First-principles data

- methyl-functionalized amorphous SiO$_2$ (model of SiOCH) with 2.8 Si-CH$_3$/nm² and 1.4 OH/nm², reaction O-H* + Si3H8 → O-SiH(SiH3)2* + H2, surface cell area 1.45 nm², p = 10 Pa: transition-state theory on HSE06-D3(BJ)//r2SCAN+rVV10 (remark: r2SCAN+rVV10 missed its lab check on sticking probabilities; one patch of a glass that a learned potential made; the slab may have a lower form) Arrhenius activation energy for reaction from the adsorbed state (250 °C) 1.53 eV, log10 of the rate constant from the adsorbed state in s⁻¹ at 250 °C -2.8, log k$_b$ (base 10, backward reaction, s⁻¹) at 250 °C -9.6, base-10 logarithm of the reactive sticking coefficient, 250 °C -14.1
- OH/NH-covered β-Si$_3$N$_4$(0001), with 6.0 OH nm⁻² and 6.0 NH nm⁻², reaction C3H9Si* + H2 → C3H10Si + H* at a full inhibitor layer of (dimethylamino)trimethylsilane (bound by SiMe3(NMe2) + H* → SiC3H9* + C2H7N; 2.0 per nm²), surface cell area 1.50 nm², p = 10 Pa: transition-state theory on ωB97M-V//r2SCAN+rVV10 (remark: r2SCAN+rVV10 missed its lab check on layers' densities and losses; the slab has a lower form) Arrhenius activation energy for reaction from the adsorbed state (250 °C) 2.76 eV, log10 of the rate constant from the adsorbed state in s⁻¹ at 250 °C -17.2, log k$_b$ (base 10, backward reaction, s⁻¹) at 250 °C -3.9, Arrhenius activation energy for product desorption into the gas phase at 250 °C 0.40 eV, log10 k$_{des}$ (k$_{des}$ in s⁻¹) for the gaseous product at 250 °C 11.9, base-10 logarithm of the reactive sticking coefficient, 250 °C -29.3
- amorphous Al$_2$O$_3$ with 7.2×10¹⁴ OH/cm², reaction [C2H5S2]* + MoO2Cl2 → Cl* + [C2H5S2]MoO2Cl at a full inhibitor layer of 1,2-ethanedithiol (bound by ethanedithiol + OH* → C2H5S2* + H2O; 2.7 per nm²), surface cell area 1.11 nm², p = 10 Pa: transition-state theory on rev-vdW-DF2//r2SCAN+rVV10 (remark: not checked against measurements; an unconfirmed saddle; one patch of a glass that a learned potential made; the slab has a lower form; with estimated vibrations) Arrhenius activation energy for reaction from the adsorbed state (400 °C) 0.51 eV, log10 of the rate constant from the adsorbed state in s⁻¹ at 400 °C 9.4, base-10 logarithm of the reactive sticking coefficient, 400 °C -3.1
- amorphous InGaZnO$_4$ with 6.9×10¹⁴ OH/cm², reaction [C4H9S]* + Ru(EtCp)2 → EtCp* + [C4H9S]Ru(EtCp) (Ru(EtCp)2 = bis(ethylcyclopentadienyl)ruthenium) at a full inhibitor layer of butanethiol (bound by BuSH + OH* → C4H9S* + H2O; 5.2 per nm²), surface cell area 1.16 nm², p = 10 Pa: transition-state theory on r2SCAN+rVV10 (remark: not checked against measurements; from a constrained structure, not a true saddle; one patch of a glass that a learned potential made; the slab has a lower form; with estimated vibrations) Arrhenius activation energy for reaction from the adsorbed state (250 °C) 3.42 eV, log10(A / s⁻¹) for the reaction from the adsorbed state at 250 °C 12.7, log10 of the rate constant from the adsorbed state in s⁻¹ at 250 °C -20.3, base-10 logarithm of the reactive sticking coefficient, 250 °C -32.9
- bare W(110) slab, reaction C4H9* + H2O → C4H10 + OH* at a full inhibitor layer of butanethiol (bound by BuSH → C4H9* + S* + ½ H2; 2.7 per nm²), surface cell area 1.48 nm², p = 10 Pa: transition-state theory on optB88-vdW//r2SCAN+rVV10 (remark: r2SCAN+rVV10 missed its lab check on layers' densities and losses; includes a rearrangement of the surface) Arrhenius activation energy for reaction from the adsorbed state (250 °C) 0.79 eV, log10 of the rate constant from the adsorbed state in s⁻¹ at 250 °C 5.2
- amorphous HfO$_2$ with 6.7×10¹⁴ OH/cm², reaction [C3H7O]* + HfCp(NMe2)3 → NMe2* + [C3H7O]Hf(C5H5)(NMe2)2 (HfCp(NMe2)3 = (cyclopentadienyl)tris(dimethylamido)hafnium) at a full inhibitor layer of isopropanol (bound by iPrOH + OH* → C3H7O* + H2O; 5.0 per nm²), less one molecule per cell,, surface cell area 1.19 nm², p = 10 Pa: transition-state theory on ωB97M-V//r2SCAN+rVV10 (remark: not checked against measurements; from a constrained structure, not a true saddle; one patch of a glass that a learned potential made; with estimated vibrations) Arrhenius activation energy for reaction from the adsorbed state (250 °C) 3.81 eV, log10 of the rate constant from the adsorbed state in s⁻¹ at 250 °C -28.6, base-10 logarithm of the reactive sticking coefficient, 250 °C -41.1
- Si(100)-(2×1), with one NH2 and one H on each dimer, and every NH2 on the same side of the row, reaction NH2* + aniline → NHPh* + NH3, 1.18 nm² cell, gas at 10 Pa: transition-state theory on HSE06-D3(BJ)//r2SCAN+rVV10 (remark: r2SCAN+rVV10 missed its lab check on sticking probabilities; with estimated vibrations) Arrhenius activation energy for reaction from the adsorbed state (250 °C) 1.38 eV, log10 of the rate constant from the adsorbed state in s⁻¹ at 250 °C -1.9, log k$_b$ (base 10, backward reaction, s⁻¹) at 250 °C -0.3, base-10 logarithm of the reactive sticking coefficient, 250 °C -12.8
- bare Ru(0001) slab, reaction HfCl4 → HfCl4* (between the inhibitors) at a full inhibitor layer of butanal (bound by butanal → C4H7O* + ½ H2; 3.8 per nm²), surface cell area 1.57 nm², p = 10 Pa: transition-state theory on optB88-vdW//r2SCAN+rVV10 (remark: not checked against measurements; from a constrained structure, not a true saddle; the inhibitors move aside, over an unknown barrier; the top may be a constrained point on the way into the layer; with estimated vibrations) Arrhenius activation energy for reaction from the adsorbed state (250 °C) 0.09 eV, log10 of the rate constant from the adsorbed state in s⁻¹ at 250 °C 11.2, log k$_b$ (base 10, backward reaction, s⁻¹) at 250 °C -7.4, base-10 logarithm of the reactive sticking coefficient, 250 °C -0.7
- amorphous MoO3 with 4.1 OH per nm² (a model of molybdenum's native oxide), reaction O-H* + MoCl5 → O-MoCl4* + HCl at a full inhibitor layer of 3-hexyne (bound by hexyne + H* → C6H11*; 2.7 per nm²), 1.46 nm² cell, gas at 10 Pa: transition-state theory on HSE06-D3(BJ)//r2SCAN+rVV10 (remark: not checked against measurements; a higher saddle may lie on the way; from a constrained structure, not a true saddle; one patch of a glass that a learned potential made; the products lie above the transition state; with estimated vibrations) Arrhenius activation energy for reaction from the adsorbed state (400 °C) 0.81 eV, log10 of the rate constant from the adsorbed state in s⁻¹ at 400 °C 8.1, base-10 logarithm of the reactive sticking coefficient, 400 °C -5.8
- bare (100) face of TiN, reaction MoOCl4 → MoOCl3* + Cl* at a full inhibitor layer of ethanol (bound by EtOH → C2H5O* + ½ H2; 6.7 per nm²), surface cell area 1.78 nm², p = 10 Pa: transition-state theory on optB88-vdW//r2SCAN+rVV10 (remark: not checked against measurements; each molecule is taken to wait as the bound ion; the adsorbed precursor is ionized, so this holds only at about one per cell; with estimated vibrations) Arrhenius activation energy for reaction from the adsorbed state (400 °C) 0.85 eV, log10 of the rate constant from the adsorbed state in s⁻¹ at 400 °C 4.5, log10 of the site-normalized forward reaction rate in s⁻¹ at 400 °C, treating the reaction as irreversible 3.4
- bare Cu(111), reaction toluidine → C7H8N* + H* (by C-H scission; toluidine = p-toluidine), 0.88 nm² cell, gas at 10 Pa: transition-state theory on rev-vdW-DF2//r2SCAN+rVV10 (remark: this method missed its lab check on sticking probabilities) Arrhenius activation energy for reaction from the adsorbed state (250 °C) 1.23 eV, log10 of the rate constant from the adsorbed state in s⁻¹ at 250 °C 1.0, log k$_b$ (base 10, backward reaction, s⁻¹) at 250 °C 7.8, base-10 logarithm of the reactive sticking coefficient, 250 °C -8.3